Simulation summary

r²SCAN run on tetragonal iridium oxide in #136, migration of the gallium interstitial finished: Bader charge of Ga (at the transition state) = 1.88 e, magnetic moment of Ga (at the transition state) = 0 μB, relaxation volume (at the transition state) = 13.1 Å³, shortest Ga-O distance (at the transition state) = 1.84 Å
r²SCAN+rVV10 run on Ga adatom on free-standing 1H-WSe2 monolayer with a WSe_3 vacancy cut from the upper face, one W removed with three of its Se neighbours, as adsorbed, incident from above finished: Bader charge of Ga = 0.36 e, Hirshfeld moment of Ga = 0.03 μB, net spin moment = 1 μB, shortest Ga-Se distance = 3.01 Å, shortest Ga-W distance = 3.03 Å
r²SCAN on r²SCAN+rVV10 geometries run on uncovered (111) face of rhodium, Ga atom (bonded to 3 Cl, and to Rh of the surface) of intact adsorbed GaCl3, surface coverage 1.01 nm⁻² (remark: at best metastable, as a reacted form is lower) finished: Bader charge of Ga (ground state) = 1.24 e, Bader charge of Ga (with the core hole, counting its charge) = 1.31 e, adsorbate's gain of Bader electrons with the core hole (which overstates the charge transfer) = 0.87
r²SCAN on r²SCAN+rVV10 geometries run on clean β-Ga2O3(010) surface, surface Ga atom (bonded to 3 O, and to O of the adsorbate; 0.4 Å below the adsorbate-free surface's top heavy atom) beside intact adsorbed acetic acid, surface coverage 0.73 nm⁻² (remark: the surface is metastable, as it has a lower form; at best metastable, as a reacted form is lower; a bond of the surface opens) finished: Bader charge of Ga (ground state) = 1.88 e, Bader charge of Ga (with the core hole, counting its charge) = 2.25 e
r²SCAN run on gallium nitride, defect pair of a beryllium atom occupying a gallium lattice site and a fluorine atom occupying a nitrogen lattice site (Be(Ga)–F(N)), q = -1 finished: Bader charge of Ga (one atom 3.1 Å from the defect's centre) = 1.61 e, Bader charge of Ga (mean over 2 atoms 3.5 Å from the defect's centre) = 1.61 e, Bader charge of Ga (mean over 2 atoms 3.6 Å from the defect's centre) = 1.60 e, Bader charge of N (mean over 2 atoms 3.8 Å from the defect's centre) = -1.61 e, Bader charge of N (mean over 2 atoms 4.6 Å from the defect's centre) = -1.62 e